DFT results

Q: What does r2SCAN on HSE06 geometries give for the H-N pair (H_i–N_O) in monoclinic zirconium(IV) oxide (charge -1, spin 1/2, on the O site with 3 Zr at a mean 2.09 Å, about C1 symmetry, nucleus: Zr with 7 O at 2.05 to 2.30 Å, 5.77 Å from the atom with the most spin) (remark: hardly checked against measurements for such a metal; this charge is never the stable one; much of the isotropic part may be the PAW potential's error; the isotropic part is numerically unsure by about 3 MHz; the orbital term is left out, and may be large; the isotropic part lacks core polarization; in a test radical the isotropic part was over 25% off the all-electron value)?
A: The a_iso(⁹¹Zr) is -4.68 MHz.